With BEEF-vdW, we obtain for Sn4AgAuNi2(010) surface (C2/m) (d_slab = 6.1 Å) (remark: doubtful: it includes the strain energy of another functional's geometry) a surface energy per unit area of 0.9 J m⁻².
With hybrid DFT (HSE06), we obtain for Al3NiPt2 (R3m) a density of states N(E) averaged over approximately EF ± 0.4 eV of 0.355 states/eV per atom.
With DFT (r2SCAN), we obtain for PdLaMg(10-10) surface (P-62m) (d_slab = 6.6 Å) a nearest-neighbor distance averaged over all atoms of 2.837 Å, a vertical distance between the film's topmost and bottommost nuclei of 5.284 Å and a smallest interatomic separation of 2.689 Å.
With hybrid DFT (HSE06), we obtain for AlCu3Ag4(11-20) surface (R3m) (d_slab = 5.6 Å) a calculated electronic band gap of 0.0 eV.
Calculations on the (100) surface of KAuBr3 (C2/m) (16.2 Å film) with HISS yield an E_vac − E_VBM of 6.5 eV.
Calculations on WTaN(10-10) surface (P31m) (d_slab = 4.5 Å) with hybrid DFT (HSE06) yield a work function φ of 3.9 eV.
With DFT (PBEsol), we obtain for Au3Rb2CsSbAs (R3m) a harmonic average of the effective mass of holes over crystal directions of 0.499 m0, a G_VRH of 8.83 GPa, a Hill-averaged Young's modulus of 23.12 GPa, a Γ-point frequency of the computational cell's topmost phonon branch of 218.7 cm^-1, a ΔE_mix vs. R-3m CsRb2Au3As2 and R-3m CsRb2Au3Sb2 of 2.722 meV per atom and a Poisson's ratio from the Hill-averaged bulk and shear moduli of 0.309.
Calculations on NbTlOF4(100) surface (C2) (d_slab = 13.9 Å) with hybrid DFT (HSE06) (remark: doubtful: it includes the strain energy of another functional's geometry) yield a surface energy per unit area of 0.1 J m⁻².
With hybrid DFT (HSE06), we obtain for beta-osmium tetraphosphide(001) surface (P-1) (d_slab = 4.7 Å) (remark: doubtful: it includes the strain energy of another functional's geometry) a surface energy per unit area of 1.8 J m⁻².
Calculations on a cadmium atom occupying a gold lattice site (Cd_Au) (4-fold site) in AlGaAu2Ba (Cmme) (1 out of 12) with HSEsol yield a density of states N(E) averaged over approximately EF ± 0.4 eV of 0.439 states/eV per atom.
Calculations on a carbon atom occupying a nitrogen lattice site (C_N) (3-fold site) in BaN3Cl (P2_1/m) (1 out of 18) with DFT (PBEsol) (remark: doubtful: it relaxed to a cell whose proportions differ from the given one's by over 8%) yield a total spin moment per cell of 1 Bohr magnetons and a highest spin magnetic moment among all atomic sites of 0.252 Bohr magnetons.
Calculations on an antimony atom occupying a tin lattice site (Sb_Sn) in SnPd7 (Fm-3m) (1 out of 4) with DFT (r2SCAN) yield a cell parameter a of 7.921 Å, a mean distance between the dopant and its 12 nearest neighbours of 2.800 Å and a relative change in mean atomic volume of 0.086 %.
With PET-OMat-S (machine-learned potential), we obtain for Fe2YLaCGe2(010) surface (Cm) (d_slab = 4.0 Å) a surface energy per unit area of 1.5 J m⁻².
Calculations on NiCo(0001) surface (R-3m) (d_slab = 8.0 Å) with r²SCAN+rVV10 (remark: doubtful: it includes the strain energy of another functional's geometry) yield a surface energy per unit area of 2.4 J m⁻².
With WC, we obtain for a neutral strontium antisite on the bismuth site (Sr_Bi) in Bi2SrO6 (P-31m) (27-site supercell, all Δμ = 0 relative to the elemental phases) (remark: doubtful: it includes the strain energy of another functional's geometry) a formation energy of 1.4 eV.
With hybrid DFT (HSE06), we obtain for a zinc atom occupying an indium lattice site (Zn_In) (site 5 of 5) in Al2In5N3As4 (R3m) (1 out of 15) a substitution energy E_sub of -0.2 eV.